Simulation summary

amorphous As2Se3, one CO2 molecule, at one cell's bottleneck, in a ring of 9 As and 8 Se atoms, centred 2.72 Å from the nearest atom of the undisturbed glass, closest contact O to As 2.80 Å by r²SCAN on r²SCAN+rVV10 geometries (remark: not checked against measurements; a learned potential made the glass; a lower path may be missing) => permeation barrier (highest point on the lowest-barrier path through the glass, relative to the free gas) 1.13 eV, E_a for diffusion (highest transition state on the easiest route through the glass vs. the most stable site) 1.26 eV
tetragonal P4mm BaTiO₃(001) ferroelectric capacitor with Al(001) electrodes under short-circuit boundary conditions, 16 cation planes thick, ending in TiO2 below and BaO above, fcc Al strained to fit the film, started as one domain, polarized away from the top interface by RPBE on r²SCAN+rVV10 geometries (remark: not checked against measurements; an electrode reconstructed; carriers spilled into the film in r2SCAN+rVV10, so barriers and fields reflect a pinned band edge, not the interface) => out-of-plane electric field in the film (negative when opposite to the polarization) 0.9 MV/cm
ScAl (space group Pm-3m), free-standing 0.49 nm thick (111) film, 5 atomic layers, both faces Al-terminated, 300 K, current along [10-1] by PBEsol on rescaled r²SCAN geometries (remark: not checked against measurements; partly reconstructed from the ideal cut; functionals differ widely on its moments) => Sharvin conductance per unit width with E_F shifted by -0.2 eV 1.93 G₀/nm, Sharvin conductance per unit width with E_F shifted by -0.1 eV 3.23 G₀/nm, Sharvin conductance per unit width with E_F shifted by +0.1 eV 4.18 G₀/nm, Sharvin conductance per unit width with E_F shifted by +0.2 eV 2.39 G₀/nm
beta-Ga₂O₃ (space group C2/m, monoclinic), Zn atom occupying a Ga lattice site neighboring a Zn atom occupying a Ga lattice site, charge -1, spin 1/2, on the Ga site with 4 O at a mean 1.84 Å and the Ga site with 4 O at a mean 1.84 Å, about Cs symmetry, nucleus: Zn with 4 O at 1.89 to 1.99 Å, part of the defect, 1.99 Å from the atom with the most spin, mean of 2 alike by PBEsol on HSE06 geometries (remark: the isotropic part lacks core polarization) => isotropic hyperfine coupling constant of ⁶⁷Zn -12.9 MHz, Zn-67 anisotropic HFCC A_dip (A∥ = A_iso + 2A_dip) -2.94 MHz
monoclinic HfO₂(001) film on an amorphous SiO₂ substrate, O atom (bonded to 2 Si at 1.60 to 1.64 Å with an angle of 133°; 5.9 Å from the defect's centre; 2.5 Å into the amorphous SiO2 from the interface) at an O vacancy (charge 0; 3.4 Å into the amorphous SiO2 from the interface) in a stack by PBEsol ΔSCF on HSE06 geometries (remark: atoms' shifts narrowly missed their lab check; one small model of the interface; includes this model's interface dipole) => O 1s binding energy shift with respect to the average peak position within the monoclinic HfO₂ without the defect 1.40 eV, initial-state term of ΔE_B(O 1s) relative to the mean E_B inside defect-free monoclinic HfO₂ -0.13 eV, final-state relaxation contribution to the O 1s BE shift relative to the average for atoms inside pristine monoclinic HfO₂ 1.53 eV
bare GaAs(110), surface As atom (bonded to 3 Ga, and to Sn of the adsorbate; 0.4 Å below the adsorbate-free surface's top heavy atom) beside intact adsorbed Sn(NMe2)4, coverage 0.74 per nm² by PBEsol ΔSCF on r²SCAN+rVV10 geometries (remark: its lab check passed, but had no case like this; partly dissociated, with a bond stretched by over 18%) => As 3d5/2 core-level shift with respect to the substrate line -0.06 eV
aqueous-phase scission of the Si-C linkage by HF₂⁻ in the Si(OH)₃-CH₃ cluster representing an organosilicate low-κ dielectric, 6 further explicit waters, etchant at 1 mol/L, associative path by LC-ωPBE-D3(BJ)/SMD//B3LYP-D4 (remark: this method missed its lab check) => Gibbs free energy of activation ΔG‡ at 25 °C for the greatest climb from the reactants or any previously reached minimum 156.6 kJ mol⁻¹, log10 of the Eyring rate constant per bond (s⁻¹) at 25 °C and 1 M etchant -14.6
reaction Al(N(CH3)2)2(iPr-amd)* → Al(N(CH3)2)(iPr-amd)* + N(CH3)2* on Al-terminated Ni2Al3(10-11), iPr-amd: N,N'-diisopropylacetamidinate by optB88-vdW//rev-vdW-DF2 (remark: this method puts whole depositions too far uphill) => energy change of the surface reaction, each species adsorbed on its own -0.78 eV
IrSi (space group Pnma, orthorhombic), Pd atom occupying an Ir lattice site by r²SCAN (remark: not checked against measurements) => solution energy of Pd relative to bulk Pd and bulk Ir -0.02 eV
amorphous In-Ga-Zn oxide (In:Ga:Zn = 3:2:1), O atom (bonded to 2 In, 1 Ga and 1 Zn; 3.56 Å from the defect) at interstitial H (charge +1; as a hydroxyl; nearest metals In at 2.5 Å, In at 2.5 Å, In at 2.6 Å, In at 3.1 Å and Ga at 3.3 Å) by LAK on r²SCAN geometries (remark: such values missed their lab check; a learned potential made the glass; the sign means little, as η is near 1) => oxygen-17 quadrupolar coupling C_Q -1.91 MHz
reaction AlH3(N(CH3)3)* → AlH3* + N(CH3)3* on Mo(110) precovered with 2.9 (CH3)3CN per nm², 1.75 nm² cell by optB88-vdW//rev-vdW-DF2 (remark: the same calculation in rev-vdW-DF2 missed its lab check on clean surfaces' barriers; the clean surface was searched harder than the layer; only an estimate, as no saddle converged; the clean surface's cell may differ in width) => ΔE_TS relative to the clean surface (gas-phase reference for both) 0.69 eV
substitutional Al on an Zr site near the amorphous ZrO₂/amorphous Al₂O₃ interface, 1.3 Å into the amorphous ZrO2 from interface 1, at a site bonded to 7 O by HSE (remark: one site in one model; a metastable level; not converged with the cell's size; this method missed its lab check) => (0/-1) charge transition level above the VBM of amorphous ZrO₂ 1.03 eV, separation between the amorphous ZrO₂ conduction-band edge and the 0/-1 trap level, E_C − E_t 4.04 eV, (0/-1) charge transition level above the VBM of amorphous Al₂O₃ 1.07 eV, separation between the amorphous Al₂O₃ conduction-band edge and the 0/-1 trap level, E_C − E_t 4.37 eV